Computed values

bare β-Ga2O3(010), surface Ga atom (bonded to 3 O, and to Cl of the adsorbate; 0.2 Å below the adsorbate-free surface's top heavy atom) beside reacted HCl (split into Cl (on Ga) and H (on O)), coverage 0.73 per nm²
functional: HSE06 ΔSCF on r2SCAN+rVV10 geometries
remark: its lab check passed, but had no case like this; the surface is metastable, as it has a lower form; its calibration, in a metal, may not carry over; other products may be lower
binding energy Eb of the gallium 2p3/2 level with respect to the vacuum level of the surface without adsorbates (calibrated to one measured line): 1123.16 eV

bare GaAs(110), surface Ga atom (bonded to 3 As, and to N of the adsorbate; 0.2 Å below the adsorbate-free surface's top heavy atom) beside intact adsorbed SiMe3(NHSiMe3), coverage 0.74 per nm²
functional: HSE06 ΔSCF on r2SCAN+rVV10 geometries
remark: its lab check passed, but had no case like this; its calibration, in a metal, may not carry over
binding energy Eb of the gallium 2p3/2 level with respect to the vacuum level of the surface without adsorbates (calibrated to one measured line): 1122.05 eV

hydroxyl-terminated α-Al2O3(0001) at a bridging OH coverage of 15.3 nm⁻², Ga atom (in C2H5Ga; bonded to C, and to 3 O of the surface) of the adsorbed product of the step O-H* + O-GaEt2* → (O)2GaEt* + C2H6 (earlier: GaEt3 binds at O-H and loses Et as C2H6), adsorbed at a surface density of 0.73 × 10¹⁴ per cm²
functional: HSE06 ΔSCF on r2SCAN+rVV10 geometries
remark: its lab check passed, but had no case like this; its calibration, in a metal, may not carry over; the product may have lower forms
binding energy Eb of the gallium 2p3/2 level with respect to the vacuum level of the surface without adsorbates (calibrated to one measured line): 1121.03 eV

OH-terminated amorphous InGaZnO4 (6.9 OH nm⁻²), surface Ga atom (bonded to 4 O; 4.7 Å below the adsorbate-free surface's top heavy atom) beside the adsorbed product of the step O-Sn(OMe)3* + H2O → O-Sn(OH)(OMe)2* + MeOH (earlier: Sn(OMe)4 monomer binds at O-H and loses OMe as MeOH), adsorbed at a surface density of 0.86 × 10¹⁴ per cm²
functional: r2SCAN ΔSCF on r2SCAN+rVV10 geometries
remark: its lab check passed, but had no case like this; one small patch, and a learned potential made the glass; the surface is metastable, as it has a lower form; its calibration, in a metal, may not carry over; the product may have lower forms
binding energy Eb of the gallium 2p3/2 level with respect to the vacuum level of the surface without adsorbates (calibrated to one measured line): 1121.66 eV

GaN (10-10) face with all top gallium sites singly occupied by NH2 and all top nitrogen sites singly occupied by hydrogen, surface Ga atom (bonded to 3 N, and to O of the adsorbate; 1.8 Å below the adsorbate-free surface's top heavy atom) beside reacted atomic O (turned into H2NO (with NH2 from the slab, on Ga)), adsorbed at a surface density of 1.01 × 10¹⁴ per cm²
functional: PBEsol ΔSCF on r2SCAN+rVV10 geometries
remark: its lab check passed, but had no case like this; its calibration, in a metal, may not carry over; other products may be lower
binding energy Eb of the gallium 2p3/2 level with respect to the vacuum level of the surface without adsorbates (calibrated to one measured line): 1121.01 eV

bare Ge(100) slab with p(2×2) dimer buckling, Ga atom (bonded to 3 C, and to Ge of the surface) of intact adsorbed GaMe3, adsorbed at a surface density of 0.78 × 10¹⁴ per cm²
functional: PBEsol ΔSCF on r2SCAN+rVV10 geometries
remark: its lab check passed, but had no case like this; its calibration, in a metal, may not carry over; at best metastable, as a reacted form is lower
binding energy Eb of the gallium 2p3/2 level with respect to the vacuum level of the surface without adsorbates (calibrated to one measured line): 1120.14 eV

clean Cu(111), Ga atom (bonded to 3 Cu of the surface) of reacted GaI3 (split into GaI (on Cu) and 2 × I (on Cu)), adsorbed at a surface density of 1.14 × 10¹⁴ per cm²
functional: r2SCAN ΔSCF on r2SCAN+rVV10 geometries
remark: its lab check passed, but had no case like this; its calibration, in a metal, may not carry over; other products may be lower
Ga 2p3/2 binding energy (referenced to the Fermi level, calibrated to one measured line): 1116.56 eV

hydroxylated (001) surface of anatase TiO2 with 4.7 terminal OH groups per nm², Ga atom (bonded to 3 C, and to O of the surface) of intact adsorbed GaMe3, adsorbed at a surface density of 0.78 × 10¹⁴ per cm²
functional: HSE06 ΔSCF on r2SCAN+rVV10 geometries
remark: its lab check passed, but had no case like this; the real surface's full reconstruction is left out; its calibration, in a metal, may not carry over
binding energy Eb of the gallium 2p3/2 level with respect to the vacuum level of the surface without adsorbates (calibrated to one measured line): 1121.54 eV